DFT results

* ordered Cd₀.₅Zn₀.₅O (112̄0) surface in R3m, no. 160, 8.4 Å thick layer: DFT (PBEsol) mean distance to the nearest neighbour 1.975 Å, distance between the film's outermost nuclei 7.158 Å, shortest distance between two atoms 1.858 Å
* 2H-WTe₂, two-dimensional crystal, N = 3 layers: rev-vdW-DF2 mean distance to the nearest neighbour 2.736 Å, height between the outermost atoms 17.85 Å, mean spacing of the layers 7.106 Å
* In6Te3Se2S, sheet: r2SCAN meta-GGA mean distance to the nearest neighbour 2.686 Å, height between the outermost atoms 5.827 Å, lattice constant a 4.168 Å, lattice constant b 21.50 Å, mean distance from Se to its 3 nearest neighbours 2.669 Å, mean distance from S to its 3 nearest neighbours 2.560 Å
* Fe (001) surface in Fm3̄m, no. 225, 3.4 Å thick layer: DFT (PBEsol) (remark: doubtful) mean distance to the nearest neighbour 2.267 Å, distance between the film's outermost nuclei 1.487 Å, shortest distance between two atoms 2.267 Å
* intermetallic NbW₂ (100) surface in Fmmm, no. 69, 8.0 Å thick layer: DFT (PBE) mean distance to the nearest neighbour 2.611 Å, distance between the film's outermost nuclei 6.384 Å, shortest distance between two atoms 2.490 Å
* NbSnS2Se2 in Pm, sheet, 1 layer: PBE+D3(BJ) mean distance to the nearest neighbour 2.526 Å, height between the outermost atoms 3.034 Å, lattice constant a 3.616 Å, lattice constant b 6.634 Å
* Bi2Sb2SeTe5 in Pm, sheet, 1 layer: r2SCAN+D3(BJ) mean distance to the nearest neighbour 2.939 Å, height between the outermost atoms 7.567 Å, lattice constant a 4.281 Å, lattice constant b 7.415 Å
* platinum silicide Pt₂Si in I4/mmm, no. 139, (100) face, 7.9 Å thick layer: DFT (PBEsol) mean distance to the nearest neighbour 2.430 Å, distance between the film's outermost nuclei 5.991 Å, shortest distance between two atoms 2.406 Å
* rock-salt BaSe (110) surface in Fm3̄m, no. 225, 6.9 Å thick layer: r2SCAN meta-GGA mean distance to the nearest neighbour 3.254 Å, distance between the film's outermost nuclei 4.566 Å, shortest distance between two atoms 3.231 Å
* ordered In₀.₅Ga₀.₅N (112̄0) surface in R3̄m, no. 166, 4.7 Å thick layer: r2SCAN meta-GGA mean distance to the nearest neighbour 2.136 Å, distance between the film's outermost nuclei 3.383 Å, shortest distance between two atoms 2.076 Å
* WN in P63mc, (10-10) surface, 5.0 Å film: DFT-LDA (remark: doubtful) mean distance to the nearest neighbour 1.882 Å, shortest distance between two atoms 1.882 Å
* beta-Si₃N₄ (0001) surface, 4.3 Å thick layer: DFT-LDA mean distance to the nearest neighbour 1.658 Å, distance between the film's outermost nuclei 3.576 Å, shortest distance between two atoms 1.602 Å
* FeO in P42/mmc, (101) surface, 4.9 Å film: DFT (PBE) (remark: not the ground state) mean distance to the nearest neighbour 1.883 Å, distance between the film's outermost nuclei 3.789 Å, shortest distance between two atoms 1.857 Å
* ordered Sc₀.₇₅Al₀.₂₅N (010) surface in C2/m, no. 12, 7.7 Å thick layer: DFT (PBEsol) mean distance to the nearest neighbour 2.037 Å, distance between the film's outermost nuclei 6.127 Å, shortest distance between two atoms 1.878 Å
* SrTe2 in Pa-3, (001) surface, 15.9 Å film: DFT (PBE) mean distance to the nearest neighbour 2.965 Å, distance between the film's outermost nuclei 13.70 Å, shortest distance between two atoms 2.786 Å
* cadmium chloride CdCl₂ in R3̄m, no. 166, two-dimensional crystal, 1-layer: r2SCAN+D3(BJ) mean distance to the nearest neighbour 2.645 Å, height between the outermost atoms 2.907 Å, lattice constant a 3.828 Å
* InGaNSb in P3m1, (11-20) surface, 5.8 Å film: DFT (PBEsol) mean distance to the nearest neighbour 2.129 Å, distance between the film's outermost nuclei 4.897 Å, shortest distance between two atoms 1.853 Å
* magnesium antimonide Mg₂Sb₃ in P3̄m1, no. 164, (112̄0) face, 7.2 Å thick layer: DFT (PBE) mean distance to the nearest neighbour 2.878 Å, distance between the film's outermost nuclei 4.959 Å, shortest distance between two atoms 2.823 Å
* MgAgAs-type YAuPb (110) surface, 7.1 Å thick layer: DFT (PBEsol) mean distance to the nearest neighbour 2.896 Å, distance between the film's outermost nuclei 5.350 Å, shortest distance between two atoms 2.822 Å
* α-SnO in P4/nmm, no. 129, two-dimensional crystal, N = 4 layers: PBE+D3(BJ) mean distance to the nearest neighbour 2.246 Å, height between the outermost atoms 16.66 Å, mean spacing of the layers 4.773 Å
* hexagonal InN (112̄0) surface, 3.5 Å thick layer: DFT (PBEsol) mean distance to the nearest neighbour 2.051 Å, distance between the film's outermost nuclei 1.841 Å, shortest distance between two atoms 2.051 Å
* CdO in Fm-3m, (001) surface, 9.4 Å film: r2SCAN meta-GGA mean distance to the nearest neighbour 2.344 Å, distance between the film's outermost nuclei 7.059 Å, shortest distance between two atoms 2.337 Å
* intermetallic AgAl₅ (100) surface in C2/m, no. 12, 21.0 Å thick layer: r2SCAN meta-GGA mean distance to the nearest neighbour 2.813 Å, distance between the film's outermost nuclei 18.79 Å, shortest distance between two atoms 2.800 Å
* ZnTe in F-43m, (110) surface, 15.3 Å film: DFT (PBE) mean distance to the nearest neighbour 2.639 Å, distance between the film's outermost nuclei 13.47 Å, shortest distance between two atoms 2.608 Å